Computed values

We ran rVV10 on I₈BrCl₃ (P1) (remark: doubtful) and found that its reciprocal of the direction-averaged inverse hole effective mass is 0.821 m0.
When GaCu₅ (Cmmm) (ε_biax = +1% in the (001) plane) is calculated with DFT-HSE06, the min. optical phonon freq. at Γ (imag. as negative) is 123.3 cm⁻¹.
We ran mBJ on SnSiSe4 (I-4) and found that its electron effective mass is 0.93 m0.
We ran MACE-MPA-0 (machine-learned potential) on Ag₅Hf (P4/mmm) (ε_biax = +1% in the (001) plane) and found that its min. optical phonon freq. at Γ (imag. as negative) is 55.50 cm⁻¹.
We ran DFT-r2SCAN on SnPb2O6 (C2/m) and found that its electron effective mass is 0.20 m0.
We ran DFT-PBEsol on half-Heusler CoMnTe and found that its formation energy from the elements is -0.06 eV atom⁻¹.
We ran HSE06+D3 on B₂ClBr₅ (Pm) (under 4 GPa pressure) and found that its theoretical electronic band gap is 4.47 eV.
We ran DFT-PBEsol on SnGe₂C (R3m) (ε_biax = +1% in the (0001) plane) and found that its average DOS within approximately ±0.2 eV of the Fermi level is 0.071 states/eV per atom, its strain energy per atom is 2.447 meV atom⁻¹ and its mean in-plane normal stress in the tension-positive convention is 2.021 GPa.
When AlGa₄P₄Sb (Imm2) (under biaxial strain of -3% in the (001) plane, other dimensions fixed) is calculated with DFT-r2SCAN, the min. optical phonon freq. at Γ (imag. as negative) is 60.88 cm⁻¹.
We ran DFT-PBEsol on MgCd3S2Se2 (R3m) and found that its cell volume per atom is 20.5 Å3/atom.
When Al₂GaB₂N₅ (Cm) is calculated with r2SCAN+D3(BJ)-ATM (remark: doubtful), the reciprocal of the direction-averaged inverse hole effective mass is 0.809 m0.
When BiTi₂SbAs₂ (Cm) is calculated with HISS, the theoretical electronic band gap is 0.00 eV.